Computed values

PtTa in P4/mmm, no. 123 / HSE06 / density of states within about 0.2 eV of the Fermi level: 0.402 states/eV per atom / mean Fermi velocity: 7.843 10⁵ m/s
SnHf₂S₃Se₃ in P3m1, no. 156, (0001) plane strained biaxially by +1.5% / vdW-DF-C09 / volume: 23.4 Å³/atom